Calculations on CH2CNHC(ads) on Ru(0001) with optB88-vdW//rev-vdW-DF2 (remark: the same calculation in rev-vdW-DF2 missed its lab check) yield a formation energy (against CH4(g), NH3(g) and H2(g)) of 3.22 eV. With HSE06 (relaxed in HSE06), we obtain for an O vacancy in amorphous In-Ga oxide (In:Ga = 1:2) (mean over sites, Fermi level at the conduction band minimum, against ½O2) (remark: a learned potential made the glass; not checked against measurements) a formation energy (charge +2) of 3.85 eV. Calculations on an O vacancy with one H inside, in amorphous InZnO (cation ratio In:Zn = 1:5) (mean over sites, EF = E_CBM, vs. ½O2 and ½H2) with HSE06 hybrid DFT (remark: a learned potential made the glass; not checked against measurements; some of its traps are shallow in r2SCAN, and may ionise in a larger cell) yield a formation energy (charge -1) of 4.50 eV. With HSE06 (relaxed in HSE06), we obtain for interstitial O in a non-crystalline In-Ga-Zn mixed oxide (In:Ga:Zn = 1:3:6 by moles of metal) (at a site where it rests at charge 0 as a peroxide ion, with O bonded to Zn at 1.97 Å, In at 2.19 Å, and O bonded to Ga at 1.86 Å, Zn at 2.13 Å, Zn at 2.23 Å, Fermi level at the conduction band minimum, against ½O2) (remark: a learned potential made the glass; not checked against measurements, and a related check on crystals missed; one site in one model; a lower form of another sort isn't counted) a formation energy (charge -1) of -0.38 eV. Calculations on Me-amd adsorbed on Al-terminated RuAl(100) (Me-amd: N,N'-dimethylacetamidinate) with optB88-vdW//rev-vdW-DF2 (remark: the same calculation in rev-vdW-DF2 missed its lab check) yield a formation energy (against CH4(g), NH3(g) and H2(g)) of 1.89 eV. With optB88-vdW//rev-vdW-DF2, we obtain for SiHCl adsorbed on Si-terminated Mo5Si3(110) (remark: the same calculation in rev-vdW-DF2 missed its lab check) a formation energy (against SiH4(g), HCl(g) and H2(g)) of -1.78 eV. With RPBE//rev-vdW-DF2, we obtain for COOH(ads) on W(110) (remark: the same calculation in rev-vdW-DF2 missed its lab check) a formation energy (against H2O(g), CH4(g) and H2(g)) of 1.41 eV. With optB88-vdW//rev-vdW-DF2, we obtain for Ti(N(CH3)2)2(NH2)Cl2 adsorbed on N/Ti-terminated TiN(100) (remark: the same calculation in rev-vdW-DF2 missed its lab check) a formation energy (against Ti(s), CH4(g), NH3(g), HCl(g) and H2(g)) of -4.66 eV. Calculations on O interstitial defect in amorphous InGaZnO4 (at a site where it rests at charge 0 as a peroxide ion, with O bonded to Ga at 1.96 Å, Zn at 2.07 Å, In at 2.38 Å, and O bonded to Ga at 2.05 Å, Ga at 2.12 Å, In at 2.38 Å, Fermi level at the conduction band minimum, against ½O2) with HISS (remark: a learned potential made the glass; not checked against measurements, and a related check on crystals missed; one site in one model; includes a lasting rearrangement of the glass) yield a formation energy (charge -2) of -2.34 eV. Calculations on MoO(acac)2(OH) adsorbed on Mo(321) (acac: acetylacetonate) with r2SCAN+rVV10//rev-vdW-DF2 (remark: the same calculation in rev-vdW-DF2 missed its lab check) yield a formation energy (against Mo(s), CH4(g), H2O(g) and H2(g)) of 3.12 eV. With DD-PBE0, we obtain for interstitial H in amorphous In-Zn-O with an In/Zn atomic ratio of 2/1 (mean over sites, Fermi level at the conduction band minimum, against ½H2) (remark: a learned potential made the glass; not checked against measurements; some of its traps are shallow in r2SCAN, and may ionise in a larger cell) a formation energy (charge -1) of 0.52 eV and a formation energy (charge -1, counting only the hydride at -1) of 1.10 eV. With optB88-vdW//rev-vdW-DF2, we obtain for CHCHCHC* on Si-terminated NbSi2(10-12) (remark: the same calculation in rev-vdW-DF2 missed its lab check) a formation energy (against CH4(g) and H2(g)) of 3.68 eV. With optB88-vdW//rev-vdW-DF2, we obtain for the Ti(CH3C(CH2)CH3)Cl3 surface species on the Al-terminated (110) facet of Al3Ti (remark: the same calculation in rev-vdW-DF2 missed its lab check) a formation energy (against Ti(s), CH4(g), HCl(g) and H2(g)) of -3.03 eV. Calculations on (O2)_i in amorphous In–Ga–Zn–O (In:Ga:Zn = 3:1:2) (for EF at the CB minimum and a reservoir of O2 gas, at the edge of a void where it settles at charge 0 as triplet O2 with a 2.59 Å O–In bond, the remaining O having zero metal coordination) with DD-PBE0 (remark: a learned potential made the glass; not checked against measurements, and a related check on crystals missed; without dispersion; one site in one model) yield a formation energy (charge 0) of 1.20 eV, a formation energy (charge -1) of 0.42 eV and a formation energy (charge -2) of -0.04 eV. Calculations on CCCCC adsorbed on the Ni/Si termination of NiSi(111) with RPBE//rev-vdW-DF2 (remark: the same calculation in rev-vdW-DF2 missed its lab check; the surface itself rearranges) yield a formation energy (against CH4(g) and H2(g)) of 10.86 eV. With optB88-vdW//rev-vdW-DF2, we obtain for CCHCC(ads) on PtSi(011) (b < a < c setting) with outermost Si layer (remark: the same calculation in rev-vdW-DF2 missed its lab check) a formation energy (against CH4(g) and H2(g)) of 6.98 eV. With RPBE//rev-vdW-DF2, we obtain for Ti(CH2)(CH3)* on Si-terminated TiSi(210) (cell axes b < c < a) (remark: the same calculation in rev-vdW-DF2 missed its lab check) a formation energy (against Ti(s), CH4(g) and H2(g)) of 1.94 eV. With optB88-vdW//rev-vdW-DF2, we obtain for Al(CH3CH(CH2)CH3)Cp adsorbed on Al/Co-terminated CoAl(110) (remark: the same calculation in rev-vdW-DF2 missed its lab check; the program warned about an electronic state) a formation energy (against Al(s), CH4(g) and H2(g)) of 5.39 eV. Calculations on MoI adsorbed on Si-terminated Mo3Si(110) with r2SCAN+rVV10//rev-vdW-DF2 (remark: the same calculation in rev-vdW-DF2 missed its lab check) yield a formation energy (against Mo(s), HI(g) and H2(g)) of -1.02 eV. With rev-vdW-DF2, we obtain for Cu(CF3C(O)CC(CF3)O)/Cu(111) (remark: this method missed its lab check) a formation energy (against Cu(s), H2O(g), CH4(g), HF(g) and H2(g)) of 10.60 eV. With HSE06 hybrid DFT, we obtain for a silicon vacancy close to the Si(001)/Si3N4 interface (in Si, d = 2.5 Å from interface 2, site CN = 4 (Si), EF − EV(Si) = 0, referenced to Si) (remark: one site in one model; includes a wider rearrangement of the stack; not converged with the cell's size; not checked against measurements) a formation energy (charge -1) of 2.50 eV. Calculations on N on O's site in amorphous In2O3 (at an O site originally bonded to In at 2.09 Å, In at 2.14 Å, In at 2.21 Å, In at 2.27 Å, Fermi level at the conduction band minimum, against ½N2 and ½O2) with HSE06 hybrid DFT (remark: a learned potential made the glass; not checked against measurements, and a related check on crystals missed; one site in one model) yield a formation energy (charge +1) of 5.10 eV and a formation energy (charge -1) of 4.47 eV. Calculations on CH2CH adsorbed on Rh(111) precovered with 4.0 CH per nm² (1.01 nm² cell) with rev-vdW-DF2 (remark: this method missed its lab check on clean surfaces) yield a formation energy (against CH4(g) and H2(g)) of 1.66 eV and a change in adsorption energy from the clean surface (positive if weaker) of 0.11 eV. With rev-vdW-DF2, we obtain for SiIN(C(CH3)(NCH3))(CH3)/Si-terminated NiSi2(111) (remark: this method missed its lab check) a formation energy (against CH4(g), NH3(g), SiH4(g), HI(g) and H2(g)) of 1.93 eV. With optB88-vdW//rev-vdW-DF2, we obtain for CH3NH adsorbate on Ru/Si-terminated RuSi(110) in the CsCl structure (remark: the same calculation in rev-vdW-DF2 missed its lab check) a formation energy (against CH4(g), NH3(g) and H2(g)) of 0.48 eV. With optB88-vdW//rev-vdW-DF2, we obtain for CHNH adsorption on Si-terminated MnP-type RhSi(011), axes ordered b < a < c (remark: the same calculation in rev-vdW-DF2 missed its lab check) a formation energy (against CH4(g), NH3(g) and H2(g)) of 1.26 eV. Calculations on a vacant O site near the interface of the Hf0.5Zr0.5O2/SiO2 stack on the (001) face of Si (1.8 Å into the amorphous Hf0.5Zr0.5O2 from interface 3, the second interface of SiO2 with Hf0.5Zr0.5O2, at a site bonded to 1 Hf + 1 Si, Fermi level at the VBM of Si, against O2 molecules) with r2SCAN meta-GGA (remark: one site in one model; not converged with the cell's size; a lower structure may be missing; not checked against measurements) yield a formation energy (charge +2) of 7.10 eV. With optB88-vdW//rev-vdW-DF2, we obtain for cyclo[C(CH2CH3)(SiCl2)CHCHCHCH]/δ-Ni2Si(100), Ni-terminated (axes b < a < c) (remark: the same calculation in rev-vdW-DF2 missed its lab check) a formation energy (against CH4(g), SiH4(g), HCl(g) and H2(g)) of 2.64 eV. With rev-vdW-DF2, we obtain for TaI2 adsorbed on N-terminated ε-TaN(10-11) (remark: this method missed its lab check; some starts fell apart, so it may be short-lived) a formation energy (against Ta(s), HI(g) and H2(g)) of -3.87 eV. Calculations on near-interface O vacancy in HfO2/GaN(0001) (depth 2.5 Å in a-HfO2 from interface 1 with the Ga face (0001) of GaN, site with 3 Hf neighbours, EF = EV(GaN), referenced to isolated O2 molecules) with HISS (remark: one site in one model; the defect moves or rebonds away from this site; not checked against measurements) yield a formation energy (charge 0) of 4.99 eV. With r2SCAN meta-GGA, we obtain for substitutional Cl at the O site in a-InGaZnO with In:Ga:Zn = 4:1:1 (O site initially coordinated by four In (2.12, 2.15, 2.17, 2.20 Å), Fermi level at the CBM, chemical potentials from ½Cl2 and ½O2) (remark: a learned potential made the glass; not checked against measurements; one site in one model) a formation energy (charge +1) of 1.65 eV. Calculations on atomic H adsorbed on Al-terminated θ-CuAl2(001) precovered with 10.9 O per nm² (1.46 nm² surface supercell) with r2SCAN+rVV10//rev-vdW-DF2 (remark: the same calculation in rev-vdW-DF2 missed its lab check on clean surfaces; the surface itself rearranges; the layer has a lower arrangement that the search missed; may include a further rebuilding of the surface) yield a formation energy (against H2(g)) of -0.49 eV and a change in adsorption energy from the clean surface (positive if weaker) of -0.42 eV.